Computed values

- InSnTe (R-3m): optB86b-vdW formation energy -0.17 eV/atom